When L21 Ni₂CuSn (+3% uniaxial strain along [110], other dimensions held) is calculated with r²SCAN, the average nearest-neighbor distance is 2.557 Å, the d_min(Sn–first shell) is 2.571 Å and the d_max from Sn to its first coordination shell is 2.605 Å.

We ran r2SCAN+rVV10 on hexagonal GeSb4Te7 [P-3m1] (+2.25% shear strain between [11-20] and [1-100]) and found that its average nearest-neighbor distance is 2.998 Å, its d_min(Sb–first shell) is 2.985 Å and its d_max from Sb to its first coordination shell is 3.180 Å.

We ran r²SCAN on SrPd₅Ge₂ [#71] (+3.6% biaxial strain in the (001) plane, other dimensions held) and found that its average nearest-neighbor distance is 2.587 Å, its d_min(Sr–first shell) is 3.304 Å and its d_max from Sr to its first coordination shell is 4.124 Å.

When CuAl₃ [#194] (on the lattice of RhAl3) is calculated with r²SCAN, the average nearest-neighbor distance is 2.488 Å and the average distance from the Cu site to its 11 nearest neighbors is 2.657 Å.

We ran GGA-PBEsol on BaNiO₂ [#152] (spins up-up-down) and found that its average nearest-neighbor distance is 2.064 Å.

When InGaAl₂P₂SbAs [#8] (-3% biaxial strain in the (010) plane, other dimensions held) is calculated with r²SCAN, the average nearest-neighbor distance is 2.418 Å, the d_min(Ga–first shell) is 2.409 Å and the d_max from Ga to its first coordination shell is 2.530 Å.

When 3R-WS2 [R3m] (+1.5% uniaxial strain along [1-100], other dimensions held) is calculated with HSE06+D3, the average nearest-neighbor distance is 2.393 Å, the d_min(S–first shell) is 2.393 Å and the d_max from S to its first coordination shell is 2.404 Å.

When Ag₄SeF₂ [#139] (on the lattice of Ag4SF2) is calculated with HSE06+D3, the average nearest-neighbor distance is 2.200 Å and the average distance from the Se site to its 6 nearest neighbors is 2.419 Å.